non-crystalline SiO$_2$ of normal mass density from a bond-switching simulation, one CO2 molecule, single-cell bottleneck in a ring containing 7 silicon and 7 oxygen atoms, center-to-nearest-atom distance 2.04 Å in the pristine glass, closest approach 2.38 Å between C and O by transition-state theory on r2SCAN+rVV10 (remark: not checked against measurements; the glass is a bond-switching model; uncertain by an order of magnitude or more; a real film may be far more permeable) -> log10 of that cell's dilute-gas permeability in mol/(m s Pa) at 200 °C -26.0, log10 of that cell's dilute-gas permeability in mol/(m s Pa) at 400 °C -22.9, log10 of that cell's dilute-gas permeability in mol/(m s Pa) at 900 °C -19.7
wurtzite CoO(0001) with 5.7 bridging OH per nm² (a model of cobalt's native oxide), reaction O-H* + MoOF4 → O-MoF4(OH)*, 1.40 nm² cell, gas at 10 Pa by transition-state theory on rev-vdW-DF2//r2SCAN+rVV10 (remark: this method missed its lab check on sticking probabilities; a higher saddle may lie on the way; includes a rearrangement of the surface; its electronic state is in doubt; other bonds change too; the product can fall back, so it assumes a further step that takes 1 s; this method nearly closes the oxide's gap; with estimated vibrations) -> log10 of the net rate per site in s⁻¹ at 150 °C, for this reaction in the absence of competing ones -11.8, log10 of the net rate per site in s⁻¹ at 250 °C, for this reaction in the absence of competing ones -9.5, log10 of the net rate per site in s⁻¹ at 350 °C, for this reaction in the absence of competing ones -7.9, log10 of the net rate per site in s⁻¹ at 450 °C, for this reaction in the absence of competing ones -6.7
a-InGaZnO$_4$ (cooling rate 3 K/ps), Zn atom (bonded to 4 O at 1.96 to 2.01 Å), pristine, quenched model 7 by r²SCAN (remark: such values missed their lab check; a learned potential made the glass) -> ⁶⁷Zn quadrupole coupling constant (C_Q) -17.4 MHz, η (EFG) 0.21
gaseous SiCpH3, name: (cyclopentadienyl)silane by ωB97M-V//ωB97X-D3(BJ) (remark: not checked against measurements) -> first vertical ionization energy 8.47 eV, adiabatic ionisation energy 8.14 eV
hydrogen-covered (000$\bar{1}$) surface of 4H-SiC, neutral Sn atom on Si's site, computational cell spanning 0.98 nm^2 by r2SCAN+rVV10 -> change in the cell's outward dipole (with Sn in the second atomic layer, from the slab with Sn in the sixth atomic layer) 0.02 e Å, change in the cell's outward dipole (with Sn in the fourth atomic layer, from the slab with Sn in the sixth atomic layer) 0.00 e Å
Mo(110), with half a layer of O in threefold hollows (2×1), O atom (bonded to Mo, and to 2 Mo of the surface) of intact adsorbed MoO2Cl2, coverage 0.89 per nm² by RPBE ΔSCF on r2SCAN+rVV10 geometries (remark: its lab check passed, but had no case like this; partly dissociated, with a bond stretched by over 18%) -> O 1s core-level binding energy (CLBE, Fermi-level reference, aligned to one measured peak) 530.69 eV
hydrogenated amorphous silicon carbonitride (a-SiCN:H, 39 at.% H, Si$_{36}$N$_{22}$C$_{28}$H$_{54}$ cell), one CO molecule, at the bottleneck of one simulation cell, centered 2 Å from the nearest atom of the unperturbed glass, shortest guest–host contact C···H 2.14 Å by r2SCAN on r2SCAN+rVV10 geometries (remark: not checked against measurements; the glass is a bond-switching model; for the intact gas, which may also react with the glass) -> energy barrier for permeation from the gas phase to the highest saddle point on the most favourable path through the glass 0.57 eV, diffusion barrier (highest point on the lowest-barrier path through the glass, relative to the lowest-energy site) 0.54 eV
cyclo[CH(O)CHCHCHCH] surface species on ruthenium (10$\bar{1}$1) by RPBE//rev-vdW-DF2 (remark: the same calculation in rev-vdW-DF2 missed its lab check) -> formation energy (gas-phase references: H$_2$O, CH$_4$, H$_2$) 6.23 eV